First-principles data

OH adsorbed on fluorinated monoclinic HfO2(001) with 7.6 bridging F per nm², molecular adsorption, coverage 0.95 nm⁻² / rev-vdW-DF2//r²SCAN+rVV10 (remark: not checked against measurements; one of several forms of this termination; the surface is metastable, as it has a lower form) / electronic adsorption energy ΔE_ads, exothermic negative -1.49 eV